First-principles data

monoclinic Ca1 F5 Hg1 [C2/c]; r2SCAN; distance to the next valence band of its spin 0.18 eV
monoclinic Au2 Co1 Ir1 La6 [P21/c]; r2SCAN; volume 30 Å³ per atom
hexagonal Co1 Mg3 Rh2 Sn3 [P-62m]; r2SCAN; magnetisation 0.056 T; spin polarisation at Fermi level -10 %
cubic Ag1 Pd2 Sb1 [Fm-3m]; r2SCAN; reflectance (450 nm) 44 %; reflectance (550 nm) 44 %; reflectance (633 nm) 33 %; reflectance (650 nm) 38 %